DFT results

arsenic vacancy near the Al2O3/In0.5Ga0.5As(110) interface, In0.5Ga0.5As side of interface 2 (lower (110) face, against Al2O3), 9.1 Å deep, coordinated by 2 Ga + 2 In / TASK (remark: one site in one model; one charge is only metastable; the same calculation in HSE06 missed its lab check) / transition level above valence band of In0.5Ga0.5As (+3/+2) -0.33 eV / transition level above valence band of In0.5Ga0.5As (+3/+1) -0.62 eV / transition level above valence band of In0.5Ga0.5As (+2/+1) -0.90 eV / transition level above valence band of In0.5Ga0.5As (-1/-2) 1.17 eV